Calculated properties

Formula  Case  Method  Remark  s-like net spin within the atom's PAW radius [electrons]  p contribution to the atom's net spin in its projector augmented-wave (PAW) sphere [electrons]
a-InGaZnO₄ obtained at a quenching rate of 3 K ps⁻¹  O atom (neighbours Zn at 1.99 Å (which has 4 O), In at 2.17 Å (6 O), In at 2.25 Å (6 O), In at 2.27 Å (6 O); 2.47 Å from the defect) at interstitial H (charge 0; as H on metal; nearest metals Zn at 1.8 Å, Zn at 1.9 Å, In at 2.5 Å, Ga at 2.8 Å and Zn at 3.4 Å)  HSE06 on r2SCAN geometries  a learned potential made the glass; the structure isn't a minimum in HSE06; this form is never the stable one in HSE06  0.003  0.070